{"formula": "FeNbSb", "sg": "F-43m, #216", "xc": "r²SCAN", "magnetic moment [μB/atom]": 0.00}
{"formula": "MoCu8Ag16P7Se32", "sg": "P1, #1", "xc": "r²SCAN", "formation energy [eV/atom]": -0.18}
{"formula": "pyrochlore Y2Hf2O7", "sg": "Fd-3m", "xc": "r²SCAN", "bulk modulus [GPa]": 182}
{"formula": "AlGaAsP", "sg": "R3m, #160", "xc": "evGW0 from r2SCAN", "least direct gap by evGW0 [eV]": 2.50}
{"formula": "BiAgS2", "sg": "R-3m, #166", "xc": "optB86b-vdW", "density [g/cm³]": 7.20, "energy above competing phases [meV/atom]": -2, "expt.": "BiAgS2 (matildite, P-3m1): density 6.9 g/cm³ (measured density)"}
{"formula": "LiSn3Te4", "sg": "Cmmm", "case": "(201) surface", "xc": "r2SCAN+rVV10", "work function [eV]": 4.72}
{"formula": "Mo2ZnO7", "sg": "P2_1, #4", "xc": "r²SCAN", "formation energy [eV/atom]": -1.97}
{"formula": "SnIn2HgP4", "sg": "I-42m, #121", "xc": "HSE06+D3", "volume [Å³/atom]": 24.5}